| formula | functional | remark | result |
|---|---|---|---|
| tetragonal TeO2(110) on an orthorhombic Ba2ZnAs2(110) substrate | r2SCAN+rVV10 with HSE06 band edges | - | valence band step from Ba2ZnAs2 to TeO2 -2.21 eV; conduction band step from Ba2ZnAs2 to TeO2 0.80 eV |
| tetragonal CdZnTe2(001) [zincblende (100)] on a cubic AlSb(100) substrate, lattice match 2 | r2SCAN+rVV10 | not checked against measurements | valence band step from AlSb to CdZnTe2 -0.04 eV; conduction band step from AlSb to CdZnTe2 -0.18 eV |